Compound & Space group & Case & Functional & Remark & Result \\
\hline
a free-standing (0001) film of 10 cation layers cut from wurtzite (P63mc) AlN & - & bare & r²SCAN+rVV10 & not checked against measurements & cation Bader charge averaged over cation layer 1 (layer 1 at the positive polar face) 2.04 e; cation Bader charge averaged over cation layer 2 (layer 1 at the positive polar face) 2.42 e; cation Bader charge averaged over cation layer 3 (layer 1 at the positive polar face) 2.42 e; cation Bader charge averaged over cation layer 4 (layer 1 at the positive polar face) 2.42 e; cation Bader charge averaged over cation layer 5 (layer 1 at the positive polar face) 2.42 e; cation Bader charge averaged over cation layer 6 (layer 1 at the positive polar face) 2.42 e \\
a-SiO$_2$ (4.1 OH/nm²) & - & reaction O-[C5H15N2Si]* + HfCl4 → O-HfCl3* + [C5H15N2Si]Cl at a full inhibitor layer of tris(dimethylamino)(methyl)silane (bound by SiMe(NMe2)3 + H* → SiC5H15N2* + C2H7N; 1.4 per nm²), 1.45 nm² periodic slab, gas held at 10 Pa & transition-state theory on optB88-vdW//r²SCAN+rVV10 & not checked against measurements; an unconfirmed saddle; one patch of a glass that a learned potential made; other bonds change too; the slab has a lower form; with estimated vibrations & common logarithm of the net per-site reaction rate in s⁻¹ at 150 °C, competition from other reactions ignored -8.6; common logarithm of the net per-site reaction rate in s⁻¹ at 250 °C, competition from other reactions ignored -7.0; common logarithm of the net per-site reaction rate in s⁻¹ at 350 °C, competition from other reactions ignored -5.9 \\
beta-Si3N4 & P63/m & S on N's site, charge -2, spin 1/2, on the N site with 3 Si at a mean 1.74 Å, about C1 symmetry, nucleus: Si with 3 N at 1.77 to 1.85 Å and 1 Si at 2.44 Å, 3.03 Å from the atom with the most spin & HSE06 & this charge is never the stable one; the isotropic part lacks core polarization & smallest-magnitude principal value of the ²⁹Si hyperfine tensor -6.92 MHz; ²⁹Si A-tensor principal component of second-largest magnitude -16.0 MHz; ²⁹Si HF tensor principal value A$_{ii}$ (largest in magnitude) -44.2 MHz \\
elementary step MoCl$_5$* → MoCl$_4$* + Cl* on O-covered Mo(110) with 6.2 preadsorbed O atoms per nm² & - & simulation cell of 1.12 nm² in the surface plane & rev-vdW-DF2 & the saddle has no imaginary mode on a rigid slab; the layer rearranges into a higher form than its reference, and a lower one may exist & transition-state Mo–Cl bond length for the bond being broken 3.23 Å; Bader charge on the adsorbate in the transition state (net) -1.54 e; change in forward activation energy on including zero-point energy -0.01 eV \\
amorphous InGaZnO4 of low density (5.53 g/cm³) & - & Zn atom (bonded to 4 O at 1.94 to 2.16 Å), defect-free, quenched sample 4 & LAK on r²SCAN geometries & such values missed their lab check; a learned potential made the glass & ⁶⁷Zn NQCC (C_Q) -22.3 MHz \\
reaction RuO(chd)* → Ru(chd)* + O* on Ru(10-11) & - & chd: 1,3-cyclohexadiene & rev-vdW-DF2 & - & transition-state Ru–O bond length for the bond being broken 2.49 Å; modulus of the imaginary harmonic frequency of the transition structure on a rigid slab 68 cm⁻¹; Bader charge on the adsorbate in the transition state (net) -0.68 e; change in forward activation energy on including zero-point energy 0.03 eV \\
3-atom W cluster on the Ag(111) surface & - & lowest-energy structure found, unreacted with the surface & r²SCAN+rVV10 & this method missed its lab check; rests on an intact structure that is metastable against reacting with the surface & cluster binding energy per atom vs. separated adatoms on the surface (positive = bound) 2.40 eV; ΔE for detaching one adatom to infinite separation on the surface 4.03 eV; energy per atom above the bulk-metal reference 3.61 eV; average energy per atom needed to remove all atoms of the cluster from the surface to vacuum as free atoms 4.74 eV \\
complex of Nb_Mo and a nearby H adatom in unsupported monolayer 2H-MoTe$_2$ & - & - & rev-vdW-DF2 & the same atoms are lower as another defect; not checked against measurements & pair binding energy (energy cost of separating the pair) for neutral pair from neutral constituents 1.14 eV \\
MgO with the sodium chloride structure & - & (111) film, -2% epitaxial strain, R$\bar{3}$m structure, pseudocubic cell with a ≤ b ≤ c & PBEsol on r²SCAN+rVV10 geometries & not checked against measurements & mean Mg Born charge Z* parallel to a 1.95 e; average Born effective charge of Mg along the b axis 1.95 e; mean Born effective charge Z*$_{cc}$ of Mg 1.95 e; mean O Born charge Z* parallel to a -1.95 e; average Born effective charge of O along the b axis -1.95 e; mean Born effective charge Z*$_{cc}$ of O -1.95 e \\
cubic ruthenium aluminide & Pm$\bar{3}$m & Ag$_{\mathrm{Al}}$ center & PBEsol & not checked against measurements & relative formation energy of Ag (most stable site = 0) under extreme Ru-rich conditions, at which a native defect forms at no energy cost 0.63 eV; relative formation energy of Ag (most stable site = 0) under extreme Al-rich conditions, at which a native defect forms at no energy cost 2.90 eV; defect formation energy relative to the lowest-energy Ag site, with chemical potentials halfway between their extremes 1.77 eV \\
amorphous In-Ga oxide (In:Ga = 3:1) & - & O atom (of a hydroxyl; neighbours In at 2.13 Å (which has 6 O), Ga at 2.20 Å (5 O), In at 2.25 Å (5 O); H at 0.972 Å; 0.97 Å from the defect) at interstitial H (charge +1; as a hydroxyl; nearest metals In at 2.8 Å, Ga at 2.9 Å, In at 2.9 Å, In at 3.1 Å and In at 3.1 Å) & HSE06 on r²SCAN geometries & such values missed their lab check; a learned potential made the glass; includes a lasting rearrangement of the glass & C_Q (e²qQ/h) of ¹⁷O -6.41 MHz; electric field gradient asymmetry parameter 0.28 \\
an O vacancy in amorphous In-Ga-Zn oxide (In:Ga:Zn = 1:2:1) & - & 171-atom sample no. 1, Fermi level at the conduction band minimum, against ½O2 & HSE06 (relaxed in HSE06) & a learned potential made the glass; not checked against measurements & sum of the lowest formation energy and the long-range migration barrier, charge +2 4.02 eV \\
NiAl (CsCl prototype), Σ3 (111)[1$\bar{1}$0] symmetric tilt grain boundary, S on Al site & - & 1 solute atom per 0.57 nm² & r²SCAN & not checked against measurements & segregation energy at the most stable site, relative to a substitutional site in bulk NiAl (negative = favorable segregation) -0.96 eV \\
the gas-phase reaction GaBr3 + NH3 → GaBr2(NH2) + HBr & - & - & PBE0-D3(BJ) & not checked against measurements & enthalpy of reaction at 298 K 74.1 kJ/mol; reaction entropy at a temperature of 298 K and a pressure of 1 bar 11 J/(mol K) \\
CHF$_3$/Si(100)-(2×1) with NH$_2$ and H on opposite ends of each dimer and every NH$_2$ on the same side of the row & - & molecular adsorption, coverage 0.85 nm⁻² & r²SCAN+rVV10 & not checked against measurements & E$_{ads}$ (negative for stable adsorption) -0.28 eV \\
hexagonal silicon carbide & P6$_3$mc & knocked-on carbon atom, 4H polytype, on one of the polytype's inequivalent sites, bonded to 4 Si, 192-atom cell at 0 K, kicked about 3° off [11-20], 36° from pointing at a bonded neighbour, on a line that passes 0.2 Å from the C atom 3.1 Å ahead, one trajectory after a recoil of 20.6 eV & RPBE on r²SCAN geometries & not checked against measurements & stored energy E$_{stored}$ of the displacement damage after structural relaxation 9.75 eV \\
alpha-quartz GeO2 & P3121 & vacancy of O next to a vacancy of O, charge -1, spin 1/2, about C2 symmetry, nucleus: O with 2 Ge at 1.73 to 1.75 Å, 6.28 Å from the atom with the most spin, mean of 2 alike & PBEsol on HSE06 geometries & - & a$_{iso}$(¹⁷O) -9.18 MHz; oxygen-17 anisotropic hyperfine constant b, defined by A∥ = a + 2b -0.61 MHz; ¹⁷O NQCC -7.44 MHz; spin-up minus spin-down electron count in the atom's Voronoi cell 0.005 electrons \\
the reaction CH3CCH* → CH3CC* + H* on Si-terminated C49-TiSi2(021) (axes a < c < b) & - & - & optB88-vdW//rev-vdW-DF2 & the same calculation in rev-vdW-DF2 missed its lab check & activation energy (E$_a$) relative to the adsorbed reactant state 0.52 eV; energy of the activated complex relative to the reactant in the gas phase -1.66 eV \\
an isolated pair of neutral Cd atoms & - & lowest electronic state found, relative to the separate atoms & scalar-relativistic Hartree-Fock & not checked against measurements & V(r = 0.35 Å) 8859.6 eV; V(r = 0.4 Å) 6115.5 eV; V(r = 0.45 Å) 4423.4 eV; V(r = 0.5 Å) 3295.6 eV; V(r = 0.6 Å) 1886.0 eV; V(r = 0.7 Å) 1083.0 eV \\
*CCHCH$_2$CCCH$_2$CH$_2$CO → *CCHCHCCCH$_2$CH$_2$CO + *H over Ir(211) & - & - & r²SCAN+rVV10//rev-vdW-DF2 & the same calculation in rev-vdW-DF2 missed its lab check & activation energy (E$_a$) relative to the adsorbed reactant state 0.65 eV \\
cubic tantalum carbide & Fm$\bar{3}$m & randomly distributed W_Ta substitutional defects, mean over directions with stationary atoms, defect-to-lattice-site ratio 12.0:100, or 24% of the tantalum positions & PBEsol + Kubo-Greenwood & not checked against measurements; over 15% unsure, as the sampled cells differ & electrical resistivity in the T → 0 limit 35.7 uOhm cm; ρ$_{res}$/c (c = defect concentration) 3.0 μΩ cm per % of sites \\
uncoated TiN(100) substrate & - & ordered monolayer of the phosphonic acid C4H11O3P (R-PO(OH)2 → RPO3* + H2, R = butyl), 4.48 molecules/nm², 2 per cell & rev-vdW-DF2 & this kind of calculation missed its lab check & monolayer thickness (top atom of the uncoated surface to top atom of the molecules, excluding H) 6.9 Å \\
zinc telluride & - & Zr$_{\mathrm{Zn}}$ center & G0W0@r²SCAN + r²SCAN+rVV10 relaxation energies & spin-orbit coupling matters here, and is left out; less sure for a partly filled d or f shell; not converged with the cell's size; not checked against measurements & trap level E$_t$ − E$_v$ (2+/+) 0.98 eV \\
the gas-phase dissociative ionization e⁻ + CF3CF2CH3 → CF3CF2CH2⁺ (rearranged) + H + 2 e⁻ & - & parent molecule: 1,1,1,2,2-pentafluoropropane & CCSD(T)//ωB97X-D3(BJ) & - & thermodynamic threshold energy at 0 K 12.67 eV \\
unsupported 6-cation-layer (001) slab cleaved from ferroelectric o-HfO$_2$ (Pca21) & - & P along c, adsorption of 1 NH$_2$⁻ on the P+ surface and 1 H⁺ on the P− surface per 26 Å² & r²SCAN+rVV10 & not checked against measurements; sensitive to the arrangement of H & vacuum level offset ΔE$_{vac}$ (positive polar face minus negative polar face) -1.31 eV \\
gas-phase dissociative electron attachment e⁻ + ZnCl(StBu) → Zn(StBu)⁻ + Cl & - & - & PBE0-D3(BJ)//ωB97X-D3(BJ) & not checked against measurements & thermodynamic threshold energy at 0 K 2.85 eV \\
a free-standing (011) film of 8 cation layers cut from polar orthorhombic (Pca21) Hf0.5Zr0.5O2 & - & polar axis c, Hf and Zr in alternate planes, at -3% biaxial strain, with 1 × (OH⁻ added on the positive face and H⁺ added on the negative face) per 35 Å² cell & r²SCAN on r²SCAN+rVV10 geometries & not checked against measurements & surface energy γ (mean of both faces, relative to the equally strained crystal and free H2O at 0 K) 1.13 J/m^2; energy relative to the bulk monoclinic (P21/c) phase without strain and free H2O at 0 K 452.9 meV per cation; energy of the corresponding bulk at the same strain with respect to unstrained monoclinic (P21/c) bulk 141.7 meV per cation \\
bare Co(0001) slab & - & reaction MoO2Cl2 → MoOCl2* + O* at a full inhibitor layer of (dimethylamino)trimethylsilane (bound by SiMe3(NMe2) → SiC5H14N* + ½ H2; 2.0 per nm²), lateral cell area: 1.47 nm² & optB88-vdW//r²SCAN+rVV10 & not checked against measurements; its electronic state is in doubt & energy of the transition state with respect to the separated reactants -1.62 eV; activation energy from the adsorbed state 0.87 eV; TS energy on the inhibited surface relative to that on the uninhibited surface, each at its best site -0.12 eV \\
amorphous indium gallium zinc oxide with an atomic ratio of In:Ga:Zn = 5:1:3 & - & In atom (bonded to 5 O; to 6 O without the defect; 2.54 Å from the defect) at an O vacancy holding one H (charge +1; as H on metal; the missing O was bonded to 2 In and 2 Zn; nearest metals Zn at 1.7 Å, In at 2.5 Å, In at 2.7 Å, Zn at 2.8 Å and Ga at 3.1 Å) & r²SCAN & such values missed their lab check, which had only other elements; a learned potential made the glass; includes a lasting rearrangement of the glass & C_Q (e²qQ/h) of ¹¹⁵In 231 MHz; electric field gradient asymmetry parameter 0.55 \\
H⁺ fragment ion production via e⁻ + RhH(CO)$_2$ → Rh(CO)$_2$ + H⁺ + 2e⁻ in the gas phase & - & - & r²SCAN-D4//ωB97X-D3(BJ) & not checked against measurements & thermodynamic threshold energy at 0 K 16.48 eV \\
dual cation-doped m-Hf$_{0.5}$Zr$_{0.5}$O$_2$ (P21/c) with Al on 12.5% and Si on 6.25% of cation sites and charge-compensating vacancies on 3.12% of O sites & - & stress-free, Hf$_{13}$Zr$_{13}$Al$_4$Si$_2$O$_{62}$ SQS supercell, one configuration & PBEsol & not checked against measurements & calculated energy gap (counting any defect levels) 3.77 eV \\
reaction Rh(acac)(CO)2* + O* → Rh(acac)(CO)* + CO2* on Rh(111) precovered with 7.6 O per nm² & - & 1.57 nm² cell, acac: acetylacetonate & optB88-vdW//rev-vdW-DF2 & the same calculation in rev-vdW-DF2 missed its lab check on clean surfaces' barriers; the layer rearranges into a higher form than its reference, and a lower one may exist; the search may have missed a lower arrangement of the layer; the barrier may be too low, as DFT didn't follow the whole path; DFT didn't follow the whole path & reaction barrier referenced to the separately adsorbed reactants 0.92 eV \\